formula, symmetry, system, method, remark, result
cyclo[C(CH₂CH₃)CH₂CH₂CH₂CHCH](ads) on Ru(101̄5), -, -, RPBE//rev-vdW-DF2, the same calculation in rev-vdW-DF2 missed its lab check, formation energy with CH₄(g) and H₂(g) as reference states 7.12 eV
Ge-Ge bond cleavage in Ge(GeH₃)F₂-GeH₃ (a cluster model of germanium) by OH⁻ in aqueous solution, -, "associative pathway, 3 additional explicit waters, etchant concentration 1 mol/L", ωB97M-V/SMD//B3LYP-D4, this method missed its lab check; the change with temperature is unreliable; ωB97M-V's barriers for Ge and SiGe are far above those from measured etch rates, Δ‡G at 80 °C (greatest increase from the reactants or any preceding local minimum) 105.2 kJ mol⁻¹; lg(k/s⁻¹) per bond from Eyring theory at 80 °C and c(etchant) = 1 mol/L -2.7
hydroxylated m-HfO₂(1̄11) with 2.3 terminal and 2.3 bridging OH groups per nm², -, "reaction O-H* + MoO2Cl2 → O-MoO2Cl* + HCl (first ligand exchange), lateral cell area of 1.31 nm²", rev-vdW-DF2//r²SCAN+rVV10, not checked against measurements, "adsorption energy before reaction, E(adsorbed) − E(separated) -1.82 eV; overall reaction energy, from separated reactants to separated products -1.13 eV; energy change from the separated reactants to the separated products, at the energetically preferred site found -1.51 eV; energy of the adsorbed products relative to the separated reactants, before desorption -1.63 eV; desorption energy E_des (gaseous product) 0.50 eV"
Mo3Al, Pm-3n, H trapped at a vacancy of Al, RPBE on rescaled r²SCAN geometries, not checked against measurements, log10 of the vacancy-to-host-atom ratio at which half of the hydrogen is trapped at 100 °C -13.1; log10 of the vacancy-to-host-atom ratio at which half of the hydrogen is trapped at 400 °C -7.5; log10 of the vacancy-to-host-atom ratio at which half of the hydrogen is trapped at 800 °C -4.9
"TiO₂:La,Cl (α-PbO₂ structure, 1 La_Ti and 1 Cl_O per cell of 8 f.u.)", -, "energetically preferred among sampled configurations, mechanically free, P1 structure", r²SCAN+rVV10, not checked against measurements; the α-PbO2-type cell is partly reconstructed; the α-PbO2-type cell's phonons weren't tested, average La–ligand bond length 2.435 Å; effective co-ordination number of lanthanum 6.4; average Ti–ligand bond length 1.918 Å; effective co-ordination number of titanium 4.9
pair of neutral Fe and Re atoms in vacuum, -, "zero of energy at infinitely separated atoms, lowest electronic state obtained", scalar-relativistic CCSD(T), "not checked against measurements; lacks spin-orbit coupling, which matters here", pair potential V(r) at r = 1 Å 131.4 eV; pair potential V(r) at r = 1.1 Å 77.21 eV; pair potential V(r) at r = 1.2 Å 44.73 eV; pair potential V(r) at r = 1.3 Å 25.43 eV; pair potential V(r) at r = 1.4 Å 14.26 eV; pair potential V(r) at r = 1.5 Å 7.869 eV
CH₃CH(CH₃)NC(CH₃)NC(CH₃)CH₃ adsorbed on the Co/Si-terminated CoSi(100) surface, -, -, RPBE//rev-vdW-DF2, the same calculation in rev-vdW-DF2 missed its lab check, "E_ad (negative = bound) -0.62 eV; formation energy E_f with respect to gaseous CH₄, NH₃ and H₂ 8.70 eV"
elementary step cyclo[CH₂CH₂CH₂CH₂CH₂CH₂CH₂CH]* → cyclo[CH₂CH₂CH₂CH₂CH₂CH₂CHCH]* + H* on the Al/Ir-terminated IrAl(110) surface, -, -, rev-vdW-DF2, not checked against measurements, energy of reaction with all species adsorbed separately -0.76 eV
wurtzite BeO, #186, cobalt dopant on a beryllium site, HSE06 hybrid DFT, this method missed its lab check on levels, photoluminescence linewidth at room temperature for recombination of a valence-band hole with the defect in charge state -1 0.81 eV
Si, -, "substitutional silver atom, spin magnetic moments of 1 and 2 μB in charge states 0 and -1, respectively", DD-r²SCAN, "the spin is unsure; such barriers missed their lab check, and real ones can be far lower", "non-radiative electron-capture barrier by Marcus theory, starting from charge state 0 0.38 eV"
R3m InGaZnO₄ with Hf substituted for 6.25% of the Zn atoms (7.7×10²⁰ cm⁻³), -, "ordered uncharged dopants in a crystal with separate gallium and zinc layers, r2SCAN-optimized lattice of the undoped material, spin-orbit effects ignored", LAK on r²SCAN geometries, not checked against measurements, "mean E − E_VBM of the Hf d level in the CB 5.49 eV; lowest energy of the hafnium d level in the conduction band, referenced to the top of the valence band 5.37 eV; upper limit of the conduction-band Hf d level above the valence band maximum (VBM) 5.73 eV; filling factor of the Hf d level inside the conduction band (CB) 0.0 %; dopant (Hf) contribution to the Hf d level within the conduction band (CB) 41 %"
gas-phase reaction Zr(NHiPr)(NMe2)3 → Zr(NH2)(NMe2)3 + propene, -, -, ωB97M-V//PBE0-D3(BJ), not checked against measurements, ΔrH(298 K) 69.5 kJ mol⁻¹; reaction Gibbs free energy at 298 K and 1 bar 10 kJ mol⁻¹; reaction Gibbs free energy at 500 K and 1 bar -32 kJ mol⁻¹; reaction Gibbs free energy at 700 K and 1 bar -74 kJ mol⁻¹